Computed values

When Re$_{2}$B$_{3}$ (P6$_{3}$/mmc, No. 194) is calculated with PBE, the bulk modulus K is 343 GPa.
When WO3 (P4/nmm) is calculated with r2SCAN+rVV10, the bulk modulus K is 176 GPa. Measurements on WO3 (P21/c) find a bulk modulus of 27 GPa.
When La2YbO4 (Fd-3m) is calculated with r2SCAN, the bulk modulus K is 98 GPa.
We ran r2SCAN+rVV10 on NaInCl2F2 (P2/c) and found that its bulk modulus K is 36 GPa.
We ran r2SCAN on ScRuSi (P-62m) and found that its bulk modulus K is 170 GPa.
When Pt2CuB2 (P63/mmc) is calculated with r2SCAN, the bulk modulus K is 214 GPa.
When Sc2RuCd (P4/mmm) is calculated with r2SCAN, the bulk modulus K is 94 GPa.
When Co$_{3}$BO$_{6}$ (P2$_{1}$, No. 4) is calculated with r2SCAN+U, the bulk modulus K is 210 GPa.